First-principles data

When Li$_5$YS$_4$ [P2/m] (element: Li) is calculated with harmonic phonons in HSE06 (as a correction to r2SCAN's), the root-mean-square displacement of Li along one axis at 0 K by HSE06 is 0.0995 Å and the root-mean-square displacement of Li along one axis at 298 K by HSE06 is 0.164 Å. When a (112)-oriented surface of Sr$_2$Ga [Pnma] is calculated with r2SCAN+rVV10, the work function is 2.9 eV. When RbBa4Sb3O [I4/mcm] is calculated with r²SCAN, the volume is 38 Å³/atom. We ran r²SCAN on Ba$_5$Si$_8$O$_{21}$ [Cc] and found that its bulk modulus is 59 GPa. We ran r2SCANh on barium yttrium oxide [Pnma] and found that its calculated least direct gap is 4.68 eV, its density is 5.80 g/cm³ and its energy above competing phases is -30 meV/atom. We ran r²SCAN on HfZrMo2 [Fm-3m] and found that its density is 10.44 g/cm³, its energy above competing phases is 213 meV/atom, its cohesive energy is 5.74 eV/atom and its states at Fermi level is 1.71 per eV per atom. We ran r2SCAN+rVV10 on KPd$_2$In$_3$ [P6/mmm] and found that its density is 6.73 g/cm³, its energy above competing phases is 82 meV/atom, its cohesive energy is 3.34 eV/atom and its states at Fermi level is 0.26 per eV per atom. When Hf$_3$N [P6$_3$22] is calculated with r2SCAN+rVV10, the shear modulus is 87 GPa and the Young's modulus is 222 GPa. When HgIn2O4 [Fd-3m] is calculated with DD-r2SCANH with spin-orbit coupling, the calculated band gap is 2.0 eV. When BaMgTe2 [Pnma] is calculated with HSE06 with spin-orbit coupling, the calculated band gap is 1.8 eV. We ran r2SCAN with the gap of HSE06, with independent particles on chalcopyrite magnesium silicon phosphide and found that its film's extinction coefficient k at 193 nm is 2.68 and its film's refractive index n at 193 nm is 2.03. We ran r2SCAN, intrinsic part, bands filled at 300 K on LaBi [Fm-3m] and found that its spin Hall conductivity in r2SCAN with the spin along its own flow is 0 ħ/e S/cm and its spin Hall conductivity in r2SCAN is -76 ħ/e S/cm. We ran r2SCANh on lanthanum zirconate pyrochlore and found that its static dielectric constant is 29. Measurements on La2Zr2O7 (Fd-3m) find a static permittivity of 25 (ceramic). When NaHg$_7$ [Fm$\bar{3}$m] is calculated with r²SCAN, the net magnetic moment is 0.0 μB/atom. We ran HSE06 on Pr3O4Br [Cmcm] (remark: 4f levels left out) and found that its calculated band gap is 5.2 eV. When PtSnSe [P213] is calculated with r²SCAN, the shear modulus is 61 GPa and the Young's modulus is 156 GPa.